Computed values

Crystal  Case  Theory  Result
the transition state of the gas-phase ligand exchange ZrF4 + Si2H6 → ZrHF3 + SiH3SiH2F  singlet path  ωB97X-D3(BJ)  d(Zr–F) of the breaking bond 2.16 Å; Mayer bond order of the breaking Zr–F bond 0.36; d(Si–H) of the breaking bond 1.71 Å; Mayer bond order of the breaking Si–H bond 0.49; incipient Zr–H bond distance 1.99 Å; Mayer bond order of the forming Zr-H bond 0.43
intermediate in the gas-phase ligand metathesis ZrF4 + AlCl3 → ZrClF3 + AlCl2F  S = 0, new bonds formed and old bonds not yet broken  ωB97X-D3(BJ)  length of the Zr–F bond that is cleaved in the reaction 2.18 Å; MBO of the Zr–F bond that breaks in the reaction 0.33; length of the Al–Cl bond that is cleaved in the reaction 2.25 Å; MBO of the Al–Cl bond that breaks in the reaction 0.69; Zr-Cl internuclear distance for the bond formed in going from reactants to products 2.57 Å; MBO of the Zr–Cl bond that forms in the reaction 0.55